Within DFT (r2SCAN), LaNiRuB2 (space group I-4m2) is found to have a reflection dip wavelength λ_dip of 730 nm and a R_min at the reflectivity dip of 45 %. Within hybrid DFT (HSE06), Rb3K2InBr6 (space group C2/m) is found to have a calculated energy band gap of 3.97 eV. VO(AsO₄) (space group P2₁/c) was studied in DFT (r2SCAN), where its hole DOS mass m_dh equals 20 mₑ, its effective valence band density of states (300 K) equals 2.2e+21 cm^-3 and its ΔE(VB1–VB2) equals 0.00 eV. Within DFT (r2SCAN), SrMgAu₄Al₂ (space group R3̄m) is found to have a formation energy from the elements of -0.57 eV per atom. Within DFT (r2SCAN), Sc₁₂C₅N (space group C2/m) is found to have a d ln M/d ln V of 1.14 and a bulk modulus −V(∂P/∂V) of 85.1 GPa. Within DFT (r2SCAN), Sr₄Zn₃Al (space group Pmm2) is found to have a μ_0M of 0.034 T and a spin polarisation P(E_F) of -1 %. C₆H₁₂N₂O₂S (space group P1̄) was studied in r²SCAN+rVV10, where its valence-band hole effective mass at an angle of 10° to c equals 5.7 mₑ, its hole effective mass m_h* at 24° to the [110] axis equals 14 mₑ and its hole effective mass at 19° from the normal to the bc plane equals 25 mₑ. Tl₂SrP₂O₆ (space group C2/m) was studied in DFT (r2SCAN), where its DOS effective mass m_d* of the conduction band equals 0.82 mₑ, its N_c at room temperature equals 1.9e+19 cm^-3, its CB1–CB2 separation equals 0.59 eV, its hole effective mass m_p* equals 1.4 mₑ, its hole DOS mass m_dh equals 1.6 mₑ and its effective valence band density of states (300 K) equals 5.1e+19 cm^-3. Within r²SCAN shifted to the HSE06 gap, Cu₂In₂O₅ (space group P2/c) is found to have a calculated offset of the absorption onset above the band gap of 0.42 eV, a threshold energy for direct absorption of 10 per micrometer of 3.22 eV, a direct-transition absorption coefficient α(589 nm) of 0.00 per μm and an ideal PCE at 0.5 μm absorber thickness (direct transitions only) of 5.2 %. Within DFT (r2SCAN), K₃Cu₂O₄ (space group Cmcm) is found to have a largest sphere-integrated spin magnetic moment of 0.59 μB. Within r²SCAN+rVV10, TlSb (space group C2/m) is found to have an interband imaginary permittivity ε″ at 3 eV of 23 and an interband imaginary permittivity ε″ at 5 eV of 5.0. Sc₄SbAsTe₂ (space group P2/m) was studied in DFT (r2SCAN), where its bare conduction-electron plasma energy E_p equals 3.45 eV, its minimum principal-axis bare plasma energy ħω_p,min equals 2.92 eV, its lowest volume plasmon energy E_p equals 16.50 eV, its percentage of solar radiation absorbed by an opaque slab equals 61 %, its visible light transmittance of a 10 nm film equals 43 % and its width of the hyperbolic frequency range equals 0.00 eV. Within DFT (r2SCAN), TiTa₄Mo (space group C2/m) is found to have a modulus of rigidity (G) of 65.7 GPa, a Young's modulus E of 177 GPa, a Poisson's coefficient ν of 0.35, a volumetric mass density of 13.8 g/cm^3, a bulk modulus −V(∂P/∂V) of 193 GPa and a universal elastic anisotropy (A_U) of 0.10. C₁₄H₁₄MnN₄O₄ (space group Iba2) was studied in r²SCAN+rVV10, where its mean atoms-in-molecules (AIM) charge on Mn equals 1.54 e, its mean atoms-in-molecules (AIM) charge on C equals 0.24 e, its mean atoms-in-molecules (AIM) charge on O equals -1.04 e, its mean atoms-in-molecules (AIM) charge on N equals -1.00 e and its mean atoms-in-molecules (AIM) charge on H equals 0.23 e. Ag2Te2O5 (space group Ima2) was studied in r²SCAN+rVV10, where its CBM effective mass equals 0.67 mₑ. Within r²SCAN+rVV10, Cs₆BaBr₈ (space group R3̄) is found to have a mean atoms-in-molecules (AIM) charge on Cs of 0.84 e, a mean atoms-in-molecules (AIM) charge on Ba of 1.54 e and a mean atoms-in-molecules (AIM) charge on Br of -0.82 e.